amorphous Ga2O3 (a-Ga2O3), Ga atom (bonded to 4 O; to 5 O without the defect; 3.61 Å from the defect) at an O vacancy holding one H (charge -1; as H on metal; the missing O was bonded to 3 Ga; nearest metals Ga at 1.1 Å, Ga at 1.6 Å, Ga at 2.5 Å, Ga at 3.1 Å and Ga at 3.4 Å) by HSE06 on r²SCAN geometries (remark: such values missed their lab check; a learned potential made the glass; metals trap two of the electrons, and in HSE06 such forms are almost never as stable as charge +1) → quadrupole coupling C_Q of ⁷¹Ga 11.5 MHz
amorphous InGaZnO4 generated with a cooling rate of 3 K/ps, Ga atom (bonded to 6 O at 1.88 to 2.26 Å), no defects, quench #8 by r²SCAN with semicore states (remark: such values missed their lab check; a learned potential made the glass) → quadrupole coupling C_Q of ⁷¹Ga -12.7 MHz
layered hexagonal (held flat) ZnO with Cd on 25% of the cation sites, stress-free, one quasi-random Zn36Cd12O48 cell by HSE06 on r²SCAN+rVV10 geometries (remark: not checked against measurements) → energy relative to the wurtzite phase 120.7 meV per formula unit
HfO2 (amorphous, 6.7 surface OH per nm²), surface Hf atom (bonded to 6 O, and to F of the adsorbate; 3.1 Å below the adsorbate-free surface's top heavy atom) beside intact adsorbed XeF2, adsorbed at an areal density of 0.84/nm² by r²SCAN+rVV10 (remark: one small patch, and a learned potential made the glass; at best metastable, as a reacted form is lower) → shortest bond length Hf-O 2.02 Å, longest bond length Hf-O 2.31 Å, bond length Hf-F (to the adsorbate) 2.45 Å
gaseous GeH2(CO), name: carbonyldihydridogermanium by B2GP-PLYP-D3(BJ)//ωB97X-D3(BJ) (remark: not checked against measurements) → vertical ionization energy 9.01 eV, adiabatic ionization energy 8.44 eV, adiabatic electron affinity 0.55 eV, anion vertical detachment energy 1.21 eV
bcc niobium metal, gallium substitutional (GaNb) by RPBE (remark: the same calculation in PBEsol missed its lab check) → relaxation volume -2.9 Å³, slope of the formation energy with tensile biaxial strain in the (110) plane 15 meV/%, slope of the formation energy with tensile strain under uniaxial stress along [100] 9 meV/%
amorphous InGaO_x (In/Ga = 3/1), In atom (bonded to 5 O at 2.03 to 2.25 Å), no defects, quench #3 by HSE06 on r²SCAN geometries (remark: such values missed their lab check, which had only other elements; a learned potential made the glass) → quadrupole coupling C_Q of ¹¹⁵In 401 MHz
gaseous InCl3(NH3), name: amminetrichloroindium by ωB97M-V//ωB97X-D3(BJ) → Cl 3p share of the orbital emptied by vertical ionization 99 %, root-mean-square radius of the orbital emptied by vertical ionization 2.3 Å
the reaction CHC* → C2* + H* on N-terminated ε-TaN(10-11) by r²SCAN+rVV10//rev-vdW-DF2 (remark: not checked against measurements) → reaction energy (each species adsorbed separately) -0.46 eV
an adlayer of iPr-dad on Co/Si-terminated CoSi(100), 1.56 nm² cell, iPr-dad: 1,4-diisopropyl-1,4-diazabutadiene by r²SCAN+rVV10//rev-vdW-DF2 (remark: not checked against measurements; the energy of spin polarization is rev-vdW-DF2's; the slab's lower magnetic state isn't used) → mean adsorption energy per adsorbate (negative if bound) (0.6 per nm²) -3.16 eV, mean adsorption energy per adsorbate (negative if bound) (2.6 per nm²) -1.94 eV
zinc-blende gallium(III) phosphide [F-43m], vacancy on the gallium sublattice (VGa), charge -1, spin 1, about C3v symmetry, nucleus: P with 4 Ga at 2.36 to 2.37 Å, 3.91 Å from the atom with the most spin, mean of 3 alike by HSE06 (remark: the isotropic part lacks core polarization) → isotropic ³¹P hyperfine coupling a 9.98 MHz, axial ³¹P hyperfine coupling b (A∥ = a + 2b) 5.82 MHz
the gas-phase reaction Al(OMe)3 + H2O → Al(OH)(OMe)2 + MeOH by ωB97M(2)//PBE0-D3(BJ) (remark: not checked against measurements) → reaction enthalpy at 298 K -2.6 kJ/mol